DFT-r2SCAN predicts that NaPt (P-6m2, #187) (face: (0 0 1)) (remark: with most of the surface rearranged) has a contribution of {0001} to the surface area of the equilibrium crystal shape (ECS) of 10 %. r2SCAN+rVV10 gives BeZn15 (P-6m2, #187) (face: (0 0 1)) a contribution of {0001} to the surface area of the equilibrium crystal shape (ECS) of 39 %. r2SCAN+rVV10 gives Li3Ca2Rh9As7 (P-6, #174) (face: (0 0 1)) a contribution of {0001} to the surface area of the equilibrium crystal shape (ECS) of 3 %. DFT-r2SCAN gives TlSbTeO6 (P-31c) (face: (0 0 1)) a contribution of {0001} to the surface area of the equilibrium crystal shape (ECS) of 62 %. DFT-r2SCAN gives CsNb6O5(BO3)2 (P-3m1, #164) (face: (0 0 1)) a contribution of {0001} to the surface area of the equilibrium crystal shape (ECS) of 70 %. DFT-r2SCAN gives Ti5Si3C (P63/mcm, #193) a contribution of {0001} to the surface area of the equilibrium crystal shape (ECS) of 1 %. r2SCAN+rVV10 gives Dy2NF2 (P-3m1, #164) (face: (0 0 1)) a contribution of {0001} to the surface area of the equilibrium crystal shape (ECS) of 56 %. r2SCAN+rVV10 predicts that ZnAl (P63/mmc) (face: (0 0 1)) has a contribution of {0001} to the surface area of the equilibrium crystal shape (ECS) of 8 %.